First-principles data

1. O interstitial in an Ru(0001)/amorphous Al2O3/Ru(0001) stack, embedded 3.5 Å in the electrode at interface 1, 10.5×10¹³ cm⁻²: r2SCAN (remark: one site in one model) length of the O atom's shortest bond, to Ru 1.9 Å, Bader charge of the O atom -0.98 e